Calculated properties

We ran HSE06 on ZnCdSn$_{2}$P$_{3}$Sb (space group P1) and found that its calculated min. direct gap is 0.914 eV and its directionally averaged hole effective mass (harmonic mean) is 0.153 m₀. In experiments on unstrained LaAlO3 (perovskite, R-3c), the band gap is 5.6 eV. When rhombohedral LaAlO3 (space group R-3c) (-3% biaxial strain in the (0001) plane) is calculated with PBEsol+D3(BJ), the calculated min. direct gap is 3.394 eV. We ran HSE06 on K2LiAlH6 (space group Fm-3m) and found that its calculated min. direct gap is 4.042 eV. When BeHg$_{3}$S$_{4}$ (space group I$\bar{4}$2m) (+1% biaxial strain parallel to (001), zero out-of-plane strain) is calculated with HISS, the calculated min. direct gap is 1.817 eV, the strain energy is 2.146 meV atom⁻¹ and the average in-plane normal stress (+ tensile, − compressive) is 1.535 GPa. We ran HSE06+D3 on Cl (space group Cmce) (P = 8 GPa) and found that its calculated min. direct gap is 4.165 eV. When AlBN$_{2}$ (space group P$\bar{4}$m2) (P = 4 GPa) is calculated with DD-RSH-CAM, the calculated min. direct gap is 5.323 eV. We ran HSE06 on Ba2AuP (space group Fm-3m) and found that its calculated min. direct gap is 1.327 eV. We ran evGW@r2SCAN on Sc$_{2}$InN$_{3}$ (space group P$\bar{3}$m1) (-3.6% biaxial strain parallel to (0001), zero out-of-plane strain) and found that its calculated min. direct gap is 3.485 eV. When NaAg$_{3}$TiS$_{4}$ (space group P$\bar{4}$3m) is calculated with HSE06, the calculated min. direct gap is 2.921 eV. We ran evGW0@r2SCAN on Cd$_{3}$Zn$_{3}$S$_{2}$Te$_{4}$ (space group P3m1) and found that its calculated min. direct gap is 1.103 eV. We ran HSE06 on Fe$_{2}$Al$_{3}$Ga (space group C2) (+1% biaxial strain parallel to (001), zero out-of-plane strain) and found that its calculated min. direct gap is 1.083 eV, its strain energy is 2.847 meV atom⁻¹ and its average in-plane normal stress (+ tensile, − compressive) is 3.588 GPa. We ran QSGW on RbGeH3 (space group R3m) and found that its calculated min. direct gap is 3.721 eV.